DFT results

When a neutral silver vacancy defect in AgMgBa (#129) (vs. pure elements, 24 atoms/cell) is calculated with DFT-PBEsol, the formation energy E_f is 0.87 eV.
We ran DFT-PBEsol on a (110)-oriented surface of AlAu2Sc (#225) (6.9 Å thick film) and found that its work function Φ is 4.08 eV.
When Hf2Zr3Se7Te3 (P1) is calculated with rev-vdW-DF2, the near-Fermi-level density of states (DOS, window half-width ≈ 0.4 eV) is 0.203 states/eV per atom.
We ran DFT-PBEsol on a (110)-oriented surface of ordered NaCl0.8Br0.2 (#12) (3.8 Å thick film) and found that its surface energy γ is 0.35 J m⁻².
When a rhenium substitutional on zinc in stannite ZnCu2GeTe4 (1 of 4 replaced) is calculated with DFT-HSE06, the calculated energy gap between occupied and unoccupied states is 0.000 eV.
We ran DFT-HSE06 on a neutral germanium vacancy defect (next to 2 Ge, 3 Sc and 4 Y) in ScYGe2 (#26) (periodic cell with 32 atoms) and found that its near-Fermi-level density of states (DOS, window half-width ≈ 0.4 eV) is 0.441 states/eV per atom.
When a (101)-oriented surface of AgNi2La2 (#127) (10.1 Å thick film) is calculated with DFT-HSE06, the calculated energy gap is 0.00 eV.
When Al3PdCo2 (#123) is calculated with GAM, the calculated energy gap is 0.00 eV.
When a slab cut parallel to the (100) plane of PdMgSr (~8 Å thick, outermost Pd replaced by Au) is calculated with HISS, the work function Φ is 3.59 eV.
We ran MN12-SX on MgZnTe2 (Pm) and found that its calculated energy gap is 2.48 eV.
We ran DFT-PBEsol on ordered Ba0.25Sr0.75Se0.25Te0.75 (#38) and found that its polycrystalline shear wave velocity is 2.097 km/s and its Debye temperature from elastic constants is 210.0 K.
We ran DFT-PBEsol on a neutral zinc vacancy defect (site 2 of 2) in ZnPd2Sr (#12) (vs. pure elements, 36 atoms/cell) and found that its formation energy E_f is 1.66 eV.
We ran DFT-r2SCAN on a lead substitutional on molybdenum in β-MoB2 (#166) (1 of 8 replaced) and found that its substitution energy is 7.39 eV.
When Al2GaNiPd2Hf3 (#38) is calculated with DFT-PBEsol, the near-Fermi-level density of states (DOS, window half-width ≈ 0.2 eV) is 0.343 states/eV per atom, the Hill shear modulus is 73.44 GPa, the aggregate Young's modulus Y (VRH) is 190.7 GPa, the VRH Poisson's ratio is 0.298, the v_L (polycrystal) is 4.931 km/s and the polycrystalline shear wave velocity is 2.645 km/s.
When a neutral Se-on-S antisite (site 1 of 2) in Cd5S3Se2 (C2) (30-atom cell, from the pure elements) is calculated with PET-OMat-S+D3(BJ) (machine-learned potential), the formation energy E_f is 0.28 eV.
We ran r²SCAN+D3(BJ)-ATM on the (010) surface of BeZn2S3 (Imm2) (5.5 Å film) and found that its CBM depth below vacuum is 3.15 eV.